Calculated properties

defect chalcopyrite zinc gallium selenide in I-4, No. 82
functional: r²SCAN+rVV10
density: 5.21 g/cm³
energy above competing phases: -28 meV/atom
cohesive energy: 3.41 eV/atom
experiment: density 5.21 g/cm³ (defect chalcopyrite, structure type marked uncertain)